DFT results

zinc-blende CdS [F-43m, No. 216], Si interstitial defect, under the most favourable growth conditions for the dopant, Δμ_Si = 0 eV relative to the elemental phase by r2SCAN with HSE06 band edges (remark: a lower state may be missing; not checked against measurements) → formation energy in the +1 charge state with the Fermi level at the valence band maximum 1.86 eV, formation energy in the 0 charge state with the Fermi level at the valence band maximum 3.64 eV, formation energy in the -1 charge state with the Fermi level at the valence band maximum 5.98 eV, formation energy in the -2 charge state with the Fermi level at the valence band maximum 8.79 eV
trigonal Te, Na interstitial defect, under the most favourable growth conditions for the dopant, Δμ_Na = -1.86 eV relative to the elemental phase by r2SCAN+rVV10 with HSE06 band edges (remark: an unsure finite-size correction; a lower state may be missing; not checked against measurements) → formation energy in the +1 charge state with the Fermi level at the valence band maximum 0.82 eV, formation energy (EF = Eg/2) 1.13 eV
monoclinic HfO2 [P21/c, No. 14], Al interstitial defect, under the most favourable growth conditions for the dopant, Δμ_Al = -0.35 eV relative to the elemental phase by r2SCAN with HSE06 band edges (remark: a lower state may be missing; an unsure finite-size correction; not checked against measurements) → formation energy in the +3 charge state with the Fermi level at the valence band maximum -8.56 eV, formation energy (EF = Eg/2) -0.03 eV
CaF2 [Fm-3m], P on F's site, with the pure elements as reservoirs by HSE06 (remark: not checked against measurements) → formation energy in the -1 charge state with the Fermi level at the valence band maximum 16.64 eV, formation energy in the -2 charge state with the Fermi level at the valence band maximum 23.86 eV
paratellurite (TeO2), Al atom occupying a Te lattice site, growth conditions chosen to minimise the dopant's formation energy, chemical potentials of -6.92 eV (Al) and -0.97 eV (Te) referenced to the elements by r2SCAN with HSE06 band edges (remark: not checked against measurements) → formation energy in the -1 charge state with the Fermi level at the valence band maximum 3.62 eV, formation energy in the -3 charge state with the Fermi level at the valence band maximum 9.86 eV, formation energy (EF = Eg/2) 1.54 eV
diamond (C), Mo interstitial defect, under the most favourable growth conditions for the dopant, Δμ_Mo = -0.43 eV relative to the elemental phase by r2SCAN with HSE06 band edges (remark: a lower state may be missing; not converged with the cell's size; an unsure finite-size correction; not checked against measurements) → formation energy in the +2 charge state with the Fermi level at the valence band maximum 19.03 eV
rutile GeO2 [P42/mnm, No. 136], N atom occupying an O lattice site, growth conditions chosen to minimise the dopant's formation energy, chemical potentials of -1.03 eV (N) and -2.73 eV (O) referenced to the elements by r2SCAN with HSE06 band edges (remark: not checked against measurements) → formation energy in the +1 charge state with the Fermi level at the valence band maximum 3.04 eV, formation energy in the 0 charge state with the Fermi level at the valence band maximum 2.67 eV, formation energy in the -1 charge state with the Fermi level at the valence band maximum 5.06 eV, formation energy (EF = Eg/2) 2.67 eV
2H-MoSe2 [P63/mmc, No. 194], P atom occupying a Mo lattice site, growth conditions chosen to minimise the dopant's formation energy, chemical potentials of -0.17 eV (P) and -2.26 eV (Mo) referenced to the elements by r2SCAN+rVV10 with HSE06 band edges (remark: the defect may not keep this charge in a larger cell; not checked against measurements) → formation energy in the +1 charge state with the Fermi level at the valence band maximum 2.65 eV